| Formula | Symmetry | Case | Theory | Remark | Result |
|---|---|---|---|---|---|
| InGaZnO4 | P2/m | vacancy of Ga next to a vacancy of O, with its cations ordered, on the O site with 2 Ga + 2 Zn neighbours at a mean 1.99 Å, net spin 2 μB at charge +1 and 1 μB at charge 0 | DFT (r2SCAN) | one charge is never the lowest (negative U); this method missed its lab check | (+1/0) charge transition level above the VBM 0.12 eV; (+1/0) charge transition level below the CBM 1.67 eV |
| hydroxylated monoclinic HfO₂(1̄11) with 2.3 terminal and 2.3 bridging OH/nm² | - | reaction O-H* + Hf(MeCp)2Me(OMe) → O-Hf(MeCp)2(OMe)* + CH4 (first ligand exchange), 1.31 nm² cell | ωB97M-V//r2SCAN+rVV10 | r2SCAN+rVV10 missed its lab check on barriers; a higher saddle may lie on the way; other bonds change too | ΔE‡ (from the adsorbed state) 0.71 eV; apparent activation energy (TS relative to the separated reactants) -0.97 eV; reverse activation energy from the adsorbed products 2.28 eV; effective energy barrier including the desorption step (largest climb from any state to any later state) 0.71 eV |
| Ru | P6₃/mmc, hexagonal | surface step with line direction [0001] on the (101̄0) plane, unreconstructed, one layer high | RPBE on rescaled PBEsol geometries | the same calculation in r2SCAN+rVV10 missed its lab check | step energy ratio β/β_[1̄21̄0] (per unit length) 2.73; E_step per unit length (extrapolated to L → ∞ from terrace widths L = 4.0–14.8 Å) 211.0 meV/Å |
| the aqueous oxidation of the Ge-Ge bond of Ge(GeH3)2F-GeH3 (a cluster model of germanium) by H2O2 | - | 3 further explicit waters, etchant at 1 mol/L, multistep oxidation | LC-ωPBE-D3(BJ)/SMD//B3LYP-D4 | this method missed its lab check; in ωB97M-V/SMD it lies below a neighboring minimum, so is no barrier from that side | ΔG‡(TS1) relative to separated reactants (Ge–O formation + 2 H transfers, 25 °C) 75.1 kJ/mol |